RhAl0.733Zn0.267 [Pm-3m], random alloy / r2SCAN / ΔH<sub>mix</sub> -53.7 meV atom⁻¹ / alloy interaction parameter -0.549 eV per shared site / crystal density 8.82 g/cm3 / excess volume relative to Vegard's law -0.3 %
Cu<sub>1.875</sub>Ag<sub>1.125</sub>PS<sub>4</sub> [Pmn2<sub>1</sub>, No. 31], substitutionally disordered alloy / r2SCAN / ΔH<sub>mix</sub> 20.2 meV atom⁻¹ / alloy interaction parameter 0.230 eV per shared site / crystal density 4.45 g/cm3 / excess volume relative to Vegard's law -0.2 %
Sr<sub>2.25</sub>Ba<sub>0.75</sub>GeO [Pnma, No. 62], substitutionally disordered alloy / r2SCAN+rVV10 / ΔH<sub>mix</sub> 15.7 meV atom⁻¹ / alloy interaction parameter 0.139 eV per shared site / crystal density 4.83 g/cm3 / excess volume relative to Vegard's law 0.3 %
LaGdO<sub>3</sub> [Ia-3, No. 206], substitutionally disordered alloy / r2SCAN / ΔH<sub>mix</sub> 12.6 meV atom⁻¹ / alloy interaction parameter 0.126 eV per shared site / net spin magnetization 0.00 Bohr magnetons per atom / crystal density 6.71 g/cm3 / excess volume relative to Vegard's law -0.1 %